| crystal | space group | system | method | result |
|---|---|---|---|---|
| ScGaGeSiO7 | P1 | -1% biaxial strain in the (001) plane | DFT (PBEsol) | E(ε) − E(0) 1.677 meV/atom; average in-plane normal stress (+ tensile, − compressive) -2.384 GPa |
| GaBNP | P-6m2 | +2.4% biaxial strain in the (0001) plane | CHGNet 0.3.0+D3(BJ) (machine-learned potential) | E(ε) − E(0) 20.31 meV/atom; average in-plane normal stress (+ tensile, − compressive) 8.598 GPa |
| ordered In0.5Ga0.5Te | I222 | +2% (010) biaxial strain, out-of-plane dimension fixed | r2SCAN+SOC | E(ε) − E(0) 4.473 meV/atom; average in-plane normal stress (+ tensile, − compressive) 1.092 GPa |
| PtTi3Si4 | P21/m | ε_[100] = -1.2%, uniaxial | PET-MAD-S 1.6 (machine-learned potential) | E(ε) − E(0) 0.578 meV/atom; uniaxial stress (+ tensile, − compressive) -0.963 GPa |
| Sn5SiGe6 | P31m | -1% biaxial strain in the (0001) plane | DFT (PBE) | E(ε) − E(0) 1.799 meV/atom; average in-plane normal stress (+ tensile, − compressive) -1.127 GPa |
| tantalum phosphide (TaP) | I41md | ε_[100] = -4.5%, uniaxial | DFT (PBE) | E(ε) − E(0) 28.16 meV/atom; uniaxial stress (+ tensile, − compressive) -13.12 GPa |
| orthorhombic sodium hydroxide | - | uniaxial [010] strain of -4.5%, laterally clamped | DFT (PBE) | E(ε) − E(0) 2.369 meV/atom; uniaxial stress (+ tensile, − compressive) -1.236 GPa |
| rhombohedral Sb | R-3m | +1% biaxial strain in the (0001) plane, other dimensions held | PET-MAD-S 1.6 (machine-learned potential) | E(ε) − E(0) 1.988 meV/atom; average in-plane normal stress (+ tensile, − compressive) 0.999 GPa |
| ordered Sn1.5Ge0.5SiN4 | Imm2 | (010) biaxial strain, ε = -0.8% | PET-OMAD-S (machine-learned potential) | E(ε) − E(0) 2.305 meV/atom; average in-plane normal stress (+ tensile, − compressive) -4.199 GPa |
| NiPdCo6 | Pm | (001) biaxial strain, ε = -1.5% | PET-OMat-S (machine-learned potential) | E(ε) − E(0) 6.382 meV/atom; average in-plane normal stress (+ tensile, − compressive) -6.040 GPa |
| CdZnS2 | P3m1 | -3.6% uniaxial strain along [1-100] | PBE+D3(BJ) | E(ε) − E(0) 4.770 meV/atom; uniaxial stress (+ tensile, − compressive) -1.837 GPa |
| AgLi2Cl3 | Immm | +2.4% (100) biaxial strain, out-of-plane dimension fixed | DFT (PBEsol) | E(ε) − E(0) 5.361 meV/atom; average in-plane normal stress (+ tensile, − compressive) 2.064 GPa |
| Pb3S2Se | C2/m | shear strain of +4.5% between the [001] and [010] directions | PET-OMat-S (machine-learned potential) | E(ε) − E(0) 2.625 meV/atom; shear stress σ_s 0.682 GPa |
| Hf3Sn3N8 | R-3m | +2% biaxial strain in the (11-20) plane | PET-MAD-S 1.6 (machine-learned potential) | E(ε) − E(0) 13.21 meV/atom; average in-plane normal stress (+ tensile, − compressive) 7.898 GPa |
| Mg2ZnO3 | P-3m1 | +2% biaxial strain in the (0001) plane | DFT (r2SCAN) | E(ε) − E(0) 6.467 meV/atom; average in-plane normal stress (+ tensile, − compressive) 4.447 GPa |
| Ba2MnVO6 | Pmm2 | +3% biaxial strain in the (001) plane | CHGNet 0.3.0 (machine-learned potential) | E(ε) − E(0) 10.36 meV/atom; average in-plane normal stress (+ tensile, − compressive) 4.009 GPa |
| InGa2As2Sb | Imm2 | -1% biaxial strain in the (001) plane | DFT (r2SCAN) | E(ε) − E(0) 1.606 meV/atom; average in-plane normal stress (+ tensile, − compressive) -0.983 GPa |
| Ge2Sb2Se5 | Cm | +1.6% biaxial strain in the (010) plane, other dimensions held | MACE-MPA-0 (machine-learned potential) | E(ε) − E(0) 10.25 meV/atom; average in-plane normal stress (+ tensile, − compressive) 0.934 GPa |
| HfTiSi4 | Amm2 | -1.5% uniaxial strain along [001], other dimensions held | PET-MAD-S 1.6 (machine-learned potential) | E(ε) − E(0) 2.137 meV/atom; uniaxial stress (+ tensile, − compressive) -3.096 GPa |
| In6Ga2Te3Se5 | Pm | +1% biaxial strain in the (001) plane | PBE+D3(BJ) | E(ε) − E(0) 1.103 meV/atom; average in-plane normal stress (+ tensile, − compressive) 0.620 GPa |
| ordered Ta0.5Nb0.5P | Pc | (001) biaxial strain, ε = +3% | DFT (PBEsol) | E(ε) − E(0) 32.78 meV/atom; average in-plane normal stress (+ tensile, − compressive) 11.34 GPa |
| ordered In0.5Ga1.5O3 | R3 | ε_[0001] = +1.2%, uniaxial | DFT (PBE) | E(ε) − E(0) 1.098 meV/atom; uniaxial stress (+ tensile, − compressive) 2.713 GPa |
| ordered In0.2Ga0.4Al0.4As | I-4m2 | (001) biaxial strain, ε = +1% | GFN1-xTB (tight binding) | E(ε) − E(0) 0.927 meV/atom; average in-plane normal stress (+ tensile, − compressive) 0.623 GPa |
| ordered Si0.5Ge0.5 | P3m1 | ε_[1-100] = +1%, uniaxial | DFT (LDA) | E(ε) − E(0) 0.936 meV/atom; uniaxial stress (+ tensile, − compressive) 1.540 GPa |
| ordered Sn0.5Ge0.5 | R-3m | +3% (0001) biaxial strain, out-of-plane dimension fixed | MACE-MPA-0 (machine-learned potential) | E(ε) − E(0) 13.79 meV/atom; average in-plane normal stress (+ tensile, − compressive) 2.268 GPa |
| 3R-tungsten disulfide | R3m | uniaxial [11-20] strain of +1.6%, laterally clamped | GFN1-xTB (tight binding) | E(ε) − E(0) 2.699 meV/atom; uniaxial stress (+ tensile, − compressive) 3.107 GPa |
| Li2MnN2 | P-3m1 | -0.75% uniaxial strain along [1-100] | PET-OMat-S (machine-learned potential) | E(ε) − E(0) 0.492 meV/atom; uniaxial stress (+ tensile, − compressive) -2.477 GPa |
| Sn3TaSe8 | - | ultrathin sheet, strained +1% along both in-plane axes | PET-OMat-S (machine-learned potential) | E(ε) − E(0) 1.813 meV/atom; average in-plane stress σ_2D (+ tensile, − compressive) 0.655 N/m |
| ruthenium tetroxide (RuO4) | C2/c | ε_[001] = +1.6%, uniaxial | rev-vdW-DF2 | E(ε) − E(0) 0.023 meV/atom; uniaxial stress (+ tensile, − compressive) 0.281 GPa |
| rock-salt titanium nitride | Fm-3m | +3% (110) biaxial strain, out-of-plane dimension fixed | MACE-MPA-0 (machine-learned potential) | E(ε) − E(0) 29.64 meV/atom; average in-plane normal stress (+ tensile, − compressive) 15.72 GPa |
| Ag4VO4 | I-4 | +0.5% biaxial strain in the (100) plane | PET-OMat-S (machine-learned potential) | E(ε) − E(0) 0.218 meV/atom; average in-plane normal stress (+ tensile, − compressive) 0.435 GPa |
| ordered Sn0.5Ge0.5S1.5Se0.5 | P1 | (001) biaxial strain, ε = -1.5% | DFT (r2SCAN) | E(ε) − E(0) 0.430 meV/atom; average in-plane normal stress (+ tensile, − compressive) -0.167 GPa |